Calculated properties

Formula  Case  Method  Remark  ΔG_rxn (25 °C, each gas at 1 bar) [eV]  ΔG_rxn (400 °C, each gas at 1 bar) [eV]  ΔG_rxn (900 °C, each gas at 1 bar) [eV]
non-crystalline GeS2  reaction S-S + HBr → S-Br + H-S of one molecule with one S-S bond, at one 2.06 Å bond picked as typical, with the attacked S bonded to 2 S, and the leaving S to 1 S and 1 Ge at an angle of 96° to the bond  r2SCAN+rVV10  this method missed its lab check on reaction energies; a learned potential made the glass  1.21  1.74  2.42
amorphous silicon oxycarbide with 9% C and no H (modelled as Si42C10O64)  reaction Si-C + H2S → Si-SH + H-C of one molecule with one Si-C bond, at one 2.05 Å bond picked for a low transition state, with the attacked Si bonded to 2 O and 2 C, and the leaving C to 4 Si at angles of 100°, 101° and 113° to the bond  r2SCAN+rVV10  this method missed its lab check on reaction energies; the glass is a bond-switching model  0.78  1.44  2.28